First-principles data

Formula, Symmetry, Method, Result, experimental value
Cu4Al4Si7P12Se4, P1, HSE06, theoretical least direct gap 2.22 eV; theoretical band gap with spin-orbit coupling 2.02 eV; density 3.44 g/cm³; energy above competing phases 23 meV/atom, -
K2MgH2F2, I4/mmm, r2SCAN, theoretical least direct gap 4.04 eV, -
cadmium(II) sulfide, R3m, HSE06, theoretical least direct gap 2.14 eV, CdS (P63mc): band gap = 2.4 eV (bulk)
chalcopyrite copper gallium telluride, -, HSE06+D3, theoretical least direct gap 1.58 eV; theoretical band gap with spin-orbit coupling 1.33 eV; density 6.15 g/cm³; energy above competing phases -46 meV/atom, "band gap = 1.24 eV (300 K, p-type), band gap = 1.23 eV (chalcopyrite), density = 5.87 g/cm³ (chalcopyrite)"